Computed values

## defect complex of an oxygen vacancy and an added hydrogen atom near the a-Al2O3/a-InGa3Zn2O8 heterointerface, 5.2 Å deep in a-Al2O3, measured from interface 1
r2SCAN meta-GGA results
remark: one site in one model; a lower structure may be missing; the passivant doesn't stay bonded at the defect; not checked against measurements
H binding energy relative to interstitial H 4.1 Å into a-Al2O3, positive if bound, EF at the VBM of a-InGa3Zn2O8: 0.16 eV
binding energy versus interstitial H 4.1 Å into amorphous Al2O3, positive if bound, EF at the center of the a-InGa3Zn2O8 band gap: 0.16 eV